DFT results

calcium tantalum oxide Ca$_{4}$Ta$_{2}$O$_{9}$ (space group P6$_{3}$/m) by DFT-r2SCAN => basal-plane hole effective mass 3.8 m0, hole effective mass along the c axis 21 m0
rubidium barium uranium telluride Rb$_{2}$BaUTe$_{4}$ (space group P2/m) by r²SCAN+rVV10 => hole effective mass along b 0.50 m0, hole effective mass along the c axis 45 m0
C$_{8}$H$_{16}$N$_{2}$NiS$_{2}$ (space group C2/c) by r²SCAN+rVV10 => hole effective mass along b 8.9 m0, hole effective mass at 2° from the c* axis 26 m0, hole effective mass at 2° from the a axis 46 m0
cesium gold phosphide CsAuP (space group Cmce) by r²SCAN+rVV10 => hole eff. mass (a direction) 0.49 m0, hole effective mass along the c axis 0.56 m0